wurtzite AlN, germanium-on-aluminum substitution neighboring a carbon-on-nitrogen substitution, charge +1, spin 1/2, about Cs symmetry, nucleus: Al with 4 N at 1.88 to 1.93 Å, 4.81 Å from the atom with the most spin
functional: DD-PBE0 on HSE06 geometries
aluminum-27 nuclear quadrupole coupling eQV_zz/h: 4.69 MHz
local spin population from Voronoi analysis: 0.005 electrons

alpha-Al2O3 in R-3c, Hf on Al's site next to Zn on Al's site, charge +1, spin 1/2, about C1 symmetry, nucleus: Al with 6 O at 1.83 to 1.99 Å, 1.95 Å from the atom with the most spin
functional: DD-PBE0 on HSE06 geometries
remark: HSE06, which gave the structure, may spread the hole too far
aluminum-27 nuclear quadrupole coupling eQV_zz/h: 3.09 MHz
local spin population from Voronoi analysis: -0.004 electrons

ordered Hf<sub>0.5</sub>Zr<sub>0.5</sub>O<sub>2</sub> in Pc, No. 7, scandium-on-hafnium substitution neighboring an aluminum-on-zirconium substitution, polar orthorhombic phase, Hf and Zr in alternate (001) planes, charge -1, spin 1/2, about C1 symmetry, nucleus: Al with 6 O at 1.92 to 2.00 Å, part of the defect, 1.94 Å from the atom with the most spin
functional: PBEsol on HSE06 geometries
remark: this charge is never the stable one
aluminum-27 nuclear quadrupole coupling eQV_zz/h: 3.12 MHz
local spin population from Voronoi analysis: -0.007 electrons

InGaZnO4 in P2/m, Al on Zn's site next to Li on Zn's site, Ga and Zn ordered in rows, charge +1, spin 1/2, about C1 symmetry, nucleus: Al with 5 O at 1.80 to 2.09 Å, part of the defect, 4.14 Å from the atom with the most spin
functional: DD-PBE0 on HSE06 geometries
aluminum-27 nuclear quadrupole coupling eQV_zz/h: 4.38 MHz
local spin population from Voronoi analysis: 0.000 electrons